Crystal  Symmetry  System  Method  Final N_vac(Mg)  Final N_vac(O)  Number of surviving interstitials, off-site atoms and antisites  Number of same-species replacements  Final PKA displacement [angstrom]
cubic MgO  Fm-3m  O recoil, E_PKA = 35.7 eV, one run, T = 0 K, 184 atoms, CN = 6 (Mg), initial velocity along [0.59 -0.85 -1], 46° off the PKA→bonded neighbor vector, impact parameter b = 0.8 Å to Mg 3.5 Å ahead  r²SCAN molecular dynamics  0.00  1  2  1  2.9